RPBE//rev-vdW-DF2 run on HCN adsorbed on Si-terminated tetragonal WSi2(112) precovered with 14.5 Si per nm², 1.24 nm² cell (remark: the same calculation in rev-vdW-DF2 missed its lab check on clean surfaces; an adsorbed state may be short-lived; the surface itself rearranges; the search may have missed a lower arrangement of the layer) finished: adsorption energy relative to that on the clean surface (positive = destabilized) = -0.30 eV
r2SCAN run on w-aluminium nitride, nearest-neighbor B(Al)–Ca(Al) pair, lowest formation energy configuration for each q (remark: not checked against measurements) finished: algebraically smallest eigenvalue of Pij, the elastic dipole tensor, in the 0 charge state (positive if the crystal expands) = 6.2 eV, intermediate eigenvalue of the elastic dipole tensor in charge state 0 (positive for lattice expansion) = 6.9 eV, highest principal component of the elastic dipole tensor, P_max (charge state 0, positive for expansion of the host) = 20.0 eV
r²SCAN+rVV10 run on clean Si(111)-2×2 with adatoms, reaction AsCl3(g) → AsCl2* + Cl* (dissociative adsorption; AsCl2 goes to the Si rest atom and Cl to the Si adatom) at an adatom and the nearest rest atom (bare Si and bare Si), 1.54 nm² cell finished: interatomic distance of the newly created As-Si bond in the reaction product = 2.44 Å, interatomic distance of the newly created Cl-Si bond in the reaction product = 2.07 Å
transition-state theory with Eckart tunneling on ωB97M-V//ωB97X-D3(BJ) (ωB97X-V for some structures) run on gas-phase reaction Ru(cymene) + C6H5OH → RuH(OC6H5)(cymene), second reactant: a molecular model of a phenolic hydroxyl; surface modeled: an oxidised carbon mask, or a resist; cymene: p-cymene (remark: not checked against measurements; another of the model's groups binds in the highest saddle, which may lie too low; needs a change of spin, so may be far slower; another path, which needs no crossing of spins, may set the rate; overstated, as the saddle lies below the reactants) finished: log10(k∞/k_coll) at 100 °C on the singlet surface = -0.4, log10(k∞/k_coll) at 200 °C on the singlet surface = -1.8, log10(k∞/k_coll) at 300 °C on the singlet surface = -2.8, log10(k∞/k_coll) at 400 °C on the singlet surface = -3.6
HSE06-D3(BJ)//r²SCAN+rVV10 run on α-cristobalite SiO2(101) with 4.9 single silanols per nm², reaction O-VOCl2* + H2O + H2O → O-VOCl(OH)* + HCl + H2O (co-reactant's ligand exchange; following O-H* + VOCl3 → O-VOCl2* + HCl; the grafted V is bonded to one O of the surface), 1.63 nm² cell (remark: r2SCAN+rVV10 missed its lab check on barriers) finished: activation barrier from the adsorbed state = 0.71 eV, transition-state energy relative to the separated reactants = -0.47 eV, reverse barrier from the adsorbed products = 0.14 eV, overall activation energy, largest rise from any state to a later one, with desorption included = 1.29 eV
r2SCAN run on indium monophosphide (F-43m), Ge_In at the In core of the Lomer edge dislocation, Burgers vector 1/2⟨110⟩, line along ⟨110⟩, glide plane (001), core structure: 5/7 ring, one defect per 16.7 Å of line (remark: this method missed its lab check in Si; includes the potential of a charged line, which depends on the cell; the crystal between the cell's cores is strongly sheared) finished: defect–dislocation interaction energy, attraction counted as positive, Fermi energy 0.37 eV above the valence band edge = 1.25 eV, defect–dislocation interaction energy, attraction counted as positive, Fermi energy 0.61 eV above the valence band edge = 1.25 eV
harmonic transition-state theory on optB88-vdW//rev-vdW-DF2 run on reaction Cu(hfac)(cod)* → Cu(cod)* + hfac* on Al-terminated θ-CuAl2(001) precovered with 3.8 CH3 per nm², 1.83 nm² cell, cod: 1,5-cyclooctadiene, hfac: hexafluoroacetylacetonate (remark: the same calculation in rev-vdW-DF2 missed its lab check on clean surfaces' barriers; the surface itself rearranges; the search may have missed a lower arrangement of the layer; may be too fast, as any rise to the separated fragments isn't counted) finished: log10 γ (reaction probability per gas-phase collision with the surface, no blocking by the layer, 300 °C) = 0.0
HISS run on α-quartz germanium(IV) oxide (P3_121), S(O), spin magnetic moments of 0 and 1 μB in charge states +2 and +1, respectively, metastable in charge state +2 (remark: the same atoms are lower as another defect; a lower electronic state was found; one vibration describes it poorly; such values missed their lab check) finished: S (q = +2, from the q = +1 geometry) = 78, effective vibrational energy ħΩ of the charge +2 state along the +2/+1 configuration coordinate = 36 meV, S (q = +1, from the q = +2 geometry) = 200, effective vibrational energy ħΩ of the charge +1 state along the +2/+1 configuration coordinate = 16 meV, PL FWHM (0 K, electron capture, initial charge +2) = 0.60 eV
harmonic transition-state theory on RPBE//rev-vdW-DF2 run on H2O2* → 2 OH* on Ir(111) with 1.9 EtCp/nm² preadsorbed, A = 1.61 nm² finished: log10 of the reverse reaction rate per site in s⁻¹ at unit coverages and 300 °C = -6.7
harmonic transition-state theory on optB88-vdW//rev-vdW-DF2 run on Al(C2H5)Cl* → AlCl* + C2H5* on Al/Ru-terminated RuAl(110) (remark: the same calculation in rev-vdW-DF2 missed its lab check on barriers; an earlier saddle may be higher) finished: decadic logarithm of the forward rate coefficient in s⁻¹ at 200 °C = 9.0, decadic logarithm of the forward rate coefficient in s⁻¹ at 300 °C = 9.6, decadic logarithm of the forward rate coefficient in s⁻¹ at 400 °C = 10.0, log10 of the reverse reaction rate per site in s⁻¹ at unit coverages and 300 °C = 9.1
optB88-vdW//rev-vdW-DF2 run on SiClI2(a) → SiI2(a) + Cl(a) on Ti5Si3(0001)-Si/Ti (remark: the same calculation in rev-vdW-DF2 missed its lab check; the program warned about an electronic state; an earlier saddle may be higher; further bonds break past the saddle) finished: reaction barrier measured from the adsorbed reactant = 0.11 eV
rev-vdW-DF2//r²SCAN+rVV10 run on H-terminated Ge(110) with one H per top-layer Ge atom, etch step (*Ge)(*GeH)2GeI + I2(g) → (*Ge)(*GeH)GeI2 + *GeHI (I2 breaking the Ge-Ge chain bond), cell area 1.36 nm² (remark: not checked against measurements; a ligand bridges two atoms, which the equation doesn't show; other bonds change too) finished: reaction energy ΔEr from the isolated reactants to the product = 0.63 eV
r²SCAN+rVV10 run on freestanding ZrO2 membrane with (101) faces and 6 cation layers, derived from the tetragonal P42/nmc polymorph, indexed on a 3.6 × 3.6 × 5.2 Å cell, 2 H2O adsorbed on each face, 2 Gd substituting for Zr and 1 O vacancy per 45 Å² cell, dopants in the central layers (remark: not checked against measurements) finished: average effective coordination number of Gd = 7.6, average bond length around gadolinium = 2.351 Å, average Bader effective charge of Gd = 2.13 e, Gd–Gd NN distance = 3.59 Å, minimum distance r_min from Gd to the O vacancy site = 4.04 Å, average bond vector change in regions remote from the dopants = 0.07 Å
r2SCAN run on ZrAl3 (I4/mmm), D023 structure, in tension along [001], other stresses relaxed finished: bond length d of the most stretched Al–Al pair at a tensile strain of 0% = 2.929 Å, bond length d of the most stretched Al–Al pair at a tensile strain of 1% = 2.945 Å, bond length d of the most stretched Al–Al pair at a tensile strain of 2.5% = 2.974 Å, bond length d of the most stretched Al–Al pair at a tensile strain of 5% = 3.024 Å, bond length d of the most stretched Al–Al pair at a tensile strain of 7.5% = 3.079 Å, bond length d of the most stretched Al–Al pair at a tensile strain of 10% = 3.137 Å
HSE06 run on SiO2 on a 4H-SiC(11-20) substrate, C atom (bonded to 3 Si at 1.77 to 1.79 Å; 2.1 Å from the defect's centre; 2.0 Å into the 4H-SiC from the interface) at a Si vacancy (charge -2; spin moment 2 μB; 3.8 Å into the 4H-SiC from the interface) in a stack (remark: one small model of the interface) finished: IAO partial charge on C in the ground state = -1.20 e
r2SCAN run on β-trisilicon tetranitride (P6_3/m), nearest-neighbor Ge(Si)–P(Si) pair, lowest formation energy configuration for each q (remark: not checked against measurements) finished: defect relaxation volume in charge state +1 at EF = E_VBM = 1.1 Å3, V_rel (q = +1, EF = CBM) = 3.4 Å3, strain derivative of the defect formation energy, dE_f/dε, for biaxial tension in the (001) plane, q = +1, EF at the VBM = -43 meV/%, strain derivative of the defect formation energy for uniaxial stress along [100] (tensile strain positive), charge state +1, EF at the VBM, minimum over defect orientations = -24 meV/%, max ∂E_form/∂ε for [100] uniaxial stress, tension positive, maximum taken over orientations, charge state q = +1, εF = VBM = -3 meV/%